- C1 Cd1 O3 in #167, constrained to the MnCO₃ lattice: DFT-PBE elastic constant C33 151.3 GPa, elastic constant C44 46.08 GPa, Poisson's ratio (Hill average) 0.398, longitudinal speed of sound in a polycrystal 6.247 km/s, transverse speed of sound in a polycrystal 2.567 km/s, elastic Debye temperature 394.9 K
- ordered Ge₀.₅Sn₀.₅O in #99: vdW-DF-cx elastic constant C33 38.77 GPa, elastic constant C44 25.01 GPa, Poisson's ratio (Hill average) 0.276
- Li1 O6 Sr3 Ta1 in #167: r2SCAN+D3(BJ) elastic constant C33 190.7 GPa, elastic constant C44 46.56 GPa, Poisson's ratio (Hill average) 0.278, longitudinal speed of sound in a polycrystal 5.478 km/s, transverse speed of sound in a polycrystal 3.036 km/s, elastic Debye temperature 418.4 K
- C2 Si1 Ti1 in #186: DFT-PBE elastic constant C33 353.9 GPa, elastic constant C44 39.44 GPa, Poisson's ratio (Hill average) 0.314, longitudinal speed of sound in a polycrystal 8.930 km/s, transverse speed of sound in a polycrystal 4.648 km/s, elastic Debye temperature 679.5 K
- As2 O6 Sr1 in #162: DFT (r2SCAN) elastic constant C33 159.5 GPa, elastic constant C44 50.80 GPa, Poisson's ratio (Hill average) 0.277, longitudinal speed of sound in a polycrystal 6.640 km/s, transverse speed of sound in a polycrystal 3.687 km/s, elastic Debye temperature 526.6 K
- 2H-NbS₂: rVV10 elastic constant C33 52.16 GPa, elastic constant C44 4.54 GPa, Poisson's ratio (Hill average) 0.325
- Ba2 O6 Pb1 Zr1 in #123: DFT (LDA) elastic constant C33 296.8 GPa, elastic constant C44 76.36 GPa, Poisson's ratio (Hill average) 0.264, longitudinal speed of sound in a polycrystal 5.998 km/s, transverse speed of sound in a polycrystal 3.396 km/s, elastic Debye temperature 457.8 K
- Rh6 Ta1 W1 in #123: DFT-PBE elastic constant C33 441.8 GPa, elastic constant C44 194.3 GPa